With HSE06-D3(BJ)//r²SCAN+rVV10, we obtain for the reaction O-Fe(C5H5)* + HCOOH → O-Fe(O2CH)* + CpH (co-reactant's ligand exchange; following O-H* + FeCp2 → O-Fe(C5H5)* + CpH; the grafted Fe is bonded to one O and one OH of the surface) on α-cristobalite SiO2(101) with 4.9 Q3 silanols (single Si-OH) per nm² (cell cross-section 1.63 nm² parallel to the surface) (remark: not checked against measurements) an adsorption energy before reaction, E(adsorbed) − E(separated) of -0.86 eV, a net reaction energy including product desorption, from separated reactants to separated products of -0.32 eV, an energy of the adsorbed products relative to the separated reactants, before desorption of -0.75 eV and an energy cost of desorbing the gaseous product from the surface of 0.43 eV.
With r²SCAN+rVV10, we obtain for the etch step Cl(g) → Cl (on its neighbour Si), with none of the surface's bonds parted (the first reaction of Cl• near the Si-Si back bond of (*Si)2(*SiCl)SiCl; doped with As; As in place of a subsurface Si, two bonds from the site) on Si(100)-(2×1) slab fully Cl-capped at the dimers, one Cl per dimer atom (simulation cell with a 1.18 nm² cross-section parallel to the surface) (remark: not checked against measurements; without the halogen atom's spin-orbit coupling) an E_ads of the reactant prior to reaction (more negative = stronger binding) of -0.79 eV.
With r²SCAN+rVV10, we obtain for the reaction Si2H6(g) + H* → Si2H5* + H2(g) (exchange with a surface group; the molecule's Si atom gives one of its own H atoms to the leaving group, and takes the surface's) at a surface Ge atom on hydrogen-covered germanium (001) 2×1 surface (cell cross-section 2.56 nm² parallel to the surface) (remark: not checked against measurements) an adsorption energy before reaction, E(adsorbed) − E(separated) of -0.37 eV, a net reaction energy including product desorption, from separated reactants to separated products of -0.46 eV, an energy of the adsorbed products relative to the separated reactants, before desorption of -0.50 eV and an energy cost of desorbing the gaseous product from the surface of 0.05 eV.